ordered Y3In0.5Al0.5N4 (C2/m) (uniaxially strained by +1.5% along [100]) was studied in PET-OMAD-S (machine-learned potential), where its lowest q = 0 optical phonon frequency ν_opt (minus sign if imaginary) equals -69.47 cm⁻¹.

Within MACE-MPA-0 (machine-learned potential), BaSrRu2O6 (Imm2) is found to have a lowest q = 0 optical phonon frequency ν_opt (minus sign if imaginary) of -30.83 cm⁻¹.

ordered CuAlS1.5Se0.5 (C2) was studied in PBEsol, where its lowest q = 0 optical phonon frequency ν_opt (minus sign if imaginary) equals 71.14 cm⁻¹.

Within SevenNet-l3i5 (machine-learned potential), cadmium titanium oxide (Cd2TiO4) (Pbam) (in the Cd2SnO4 lattice) is found to have a lowest q = 0 optical phonon frequency ν_opt (minus sign if imaginary) of -249.0 cm⁻¹.

Within PET-MAD-S 1.6 (machine-learned potential), zinc indium aluminum oxide (Zn3InAlO6) (R3m) (uniaxial [0001] strain of +2%, laterally clamped) is found to have a lowest q = 0 optical phonon frequency ν_opt (minus sign if imaginary) of 56.81 cm⁻¹.

Within MACE-MPA-0 (machine-learned potential), ordered Al0.75In0.25 (Pm-3m) (-0.75% (111) biaxial strain) is found to have a lowest q = 0 optical phonon frequency ν_opt (minus sign if imaginary) of 100.0 cm⁻¹.

Within MACE-MPA-0 (machine-learned potential), lead ruthenium hafnium oxide (Pb2RuHfO6) (I4/m) is found to have a lowest q = 0 optical phonon frequency ν_opt (minus sign if imaginary) of -43.63 cm⁻¹.

ordered Sn0.125Ge0.125Si0.75 (P-42m) was studied in LDA, where its lowest q = 0 optical phonon frequency ν_opt (minus sign if imaginary) equals 76.76 cm⁻¹.

Within MACE-MPA-0 (machine-learned potential), intermetallic Li3Ca3CdPb (R-3m) is found to have a lowest q = 0 optical phonon frequency ν_opt (minus sign if imaginary) of -81.49 cm⁻¹.

Within PW91, BGaP2 (P3m1) is found to have a lowest q = 0 optical phonon frequency ν_opt (minus sign if imaginary) of 116.9 cm⁻¹.

Within AM05, intermetallic NaGa4 (I4/mmm) (uniaxially strained by +0.5% along [001]) is found to have a lowest q = 0 optical phonon frequency ν_opt (minus sign if imaginary) of 52.09 cm⁻¹.

AlBN2 (P3m1) (-2% biaxial strain in the (0001) plane) was studied in PBEsol, where its lowest q = 0 optical phonon frequency ν_opt (minus sign if imaginary) equals 146.8 cm⁻¹.

Within vdW-DF, Al2NP (P3m1) is found to have a lowest q = 0 optical phonon frequency ν_opt (minus sign if imaginary) of 152.7 cm⁻¹.

Within GFN1-xTB (tight binding), gallium aluminum arsenide (Ga2AlAs3) (P3m1) (+1.6% (0001) biaxial strain) is found to have a lowest q = 0 optical phonon frequency ν_opt (minus sign if imaginary) of 44.86 cm⁻¹.

Within PET-OMAD-S (machine-learned potential), yttrium scandium aluminum nitride (YScAlN3) (P3m1) (uniaxially strained by +2.4% along [1-100]) is found to have a lowest q = 0 optical phonon frequency ν_opt (minus sign if imaginary) of 132.1 cm⁻¹.

Within r2SCAN, Cr2Tl (I4/mmm) is found to have a lowest q = 0 optical phonon frequency ν_opt (minus sign if imaginary) of 125.1 cm⁻¹.

Within PET-OMAD-S (machine-learned potential), yttrium scandium nitride (YSc2N3) (Immm) is found to have a lowest q = 0 optical phonon frequency ν_opt (minus sign if imaginary) of 187.3 cm⁻¹.

A 2D sheet of bismuth(III) sulfide (Bi2S3) (in the Bi2Se3 lattice) was studied in PBE, where its lowest q = 0 optical phonon frequency ν_opt (minus sign if imaginary) equals 36.13 cm⁻¹.

As3ClMgZr2 (P4/mmm) was studied in AM05, where its lowest q = 0 optical phonon frequency ν_opt (minus sign if imaginary) equals 44.37 cm⁻¹.

Within PBE+D3(BJ), AsFLiN (R3m) is found to have a lowest q = 0 optical phonon frequency ν_opt (minus sign if imaginary) of 50.25 cm⁻¹, an average high-frequency dielectric constant of 5.299, a zero-frequency electronic refractive index (directional average) of 2.302 and a Δn (n_e − n_o) of -0.721.

Within Vashishta (force field), coesite (silica) (C2/c) (-3% (001) biaxial strain) is found to have a lowest q = 0 optical phonon frequency ν_opt (minus sign if imaginary) of 82.07 cm⁻¹.

ClHNa2 (R-3m) (-0.8% (0001) biaxial strain) was studied in PBEsol, where its lowest q = 0 optical phonon frequency ν_opt (minus sign if imaginary) equals 127.8 cm⁻¹ and its average high-frequency dielectric constant equals 2.866.

Fe6PdNi (P4/mmm) was studied in EAM (force field) (remark: doubtful: it relaxed to a cell whose proportions differ from the given one's by over 8%), where its lowest q = 0 optical phonon frequency ν_opt (minus sign if imaginary) equals 104.0 cm⁻¹.

ordered W0.5Mo0.5Te2 (P-6m2) (-2.25% (0001) biaxial strain) was studied in rev-vdW-DF2, where its lowest q = 0 optical phonon frequency ν_opt (minus sign if imaginary) equals 24.62 cm⁻¹.

CSiO4 (Cmmm) was studied in PBEsol, where its lowest q = 0 optical phonon frequency ν_opt (minus sign if imaginary) equals -648.6 cm⁻¹, its average high-frequency dielectric constant equals 5.226 and its zero-frequency electronic refractive index (directional average) equals 2.286.

Within PBE+D3(BJ), aluminium chloride (AlCl3) (C2/m) is found to have a lowest q = 0 optical phonon frequency ν_opt (minus sign if imaginary) of 114.2 cm⁻¹ and an average high-frequency dielectric constant of 3.114.

intermetallic Ru3NiRh2Al6 (Cmmm) was studied in PET-OMat-S (machine-learned potential), where its lowest q = 0 optical phonon frequency ν_opt (minus sign if imaginary) equals 117.8 cm⁻¹.

Within r2SCAN, Sn2CGe (P-4m2) (at 1.5 GPa) is found to have a lowest q = 0 optical phonon frequency ν_opt (minus sign if imaginary) of 76.46 cm⁻¹.

Within PBE, rutile hafnia (P42/mnm) (+2% (001) biaxial strain) is found to have a lowest q = 0 optical phonon frequency ν_opt (minus sign if imaginary) of 94.34 cm⁻¹ and an average high-frequency dielectric constant of 4.622. In the lab, unstrained HfO2 (phase not stated) shows an electronic permittivity of 4 (refractive index squared).

Within PBE, AsBrCaCd (Pmm2) (at 2 gigapascals) is found to have a lowest q = 0 optical phonon frequency ν_opt (minus sign if imaginary) of 18.36 cm⁻¹.

intermetallic AgBi3 (Pm-3m) was studied in MACE-MPA-0 (machine-learned potential), where its lowest q = 0 optical phonon frequency ν_opt (minus sign if imaginary) equals -33.71 cm⁻¹.

Within Stillinger-Weber (force field), zinc-blende ZnS (F-43m) (+2% biaxial strain in the (111) plane, other dimensions held) is found to have a lowest q = 0 optical phonon frequency ν_opt (minus sign if imaginary) of 454.8 cm⁻¹.